O vacancy near the interface of SiO<sub>2</sub> on Si<sub>0.5</sub>Ge<sub>0.5</sub>(001) strained to Si, 0.9 Å into the Si0.5Ge0.5 from interface 1, total charge 0, reaction: among the atoms of Si-Si + NH3, a step that breaks N-H and forms Si-H; RPBE (remark: one path at one site in one model; a more direct path may be much lower; not checked against measurements); transition-state energy relative to the isolated neutral site and gas-phase NH<sub>3</sub> 1.07 eV
B_ad on NbSi<sub>2</sub>(10-12) (Si termination), most favorable site, 1.0 B atoms nm⁻²; rev-vdW-DF2; B height above the topmost atoms of the clean surface -0.29 Å; B–Si NN distance 1.99 Å; B–Nb NN distance 2.43 Å; QTAIM charge of B -1.61 e